Computed values

formula  symmetry  case  theory  remark  result
vanadium on Mo's site beside a vacancy of S in free-standing monolayer 2H-MoS2  -  -  DFT-HSE06  not checked against measurements  association energy for neutral pair from neutral constituents (energy cost of separating the pair) 0.43 eV
AlN (aluminium nitride)  #186  ordered Ga-for-Al substitution (1 per 2 Al sites), B4 parent lattice, cell formula AlGaN2, cell symmetry P3m1, total charge 0, complete (0001) planes of Ga, [0001] tensile test under uniaxial stress conditions  DFT-r2SCAN  -  Ga-N bond length (most elongated bond of this type) under a tensile strain of 12.5% 2.199 Å; Ga-N bond length (most elongated bond of this type) under a tensile strain of 15% 2.311 Å; Ga-N bond length (most elongated bond of this type) under a tensile strain of 16.2% 2.365 Å; Ga-N bond length (most elongated bond of this type) under a tensile strain of 17.5% 2.446 Å
gaseous MoSCl4  -  name: tetrachlorosulfidomolybdenum  ωB97M-V//ωB97X-D3(BJ)  not checked against measurements; unsure, as CCSD(T) disagrees  adiabatic IE with rearrangement upon ionization 8.90 eV
TiSi2  Fddd  W on Si's site  optB86b-vdW on r2SCAN geometries  not checked against measurements  defect formation energy of dissolved W, chemical potentials fixed by bulk W and bulk Si 1.95 eV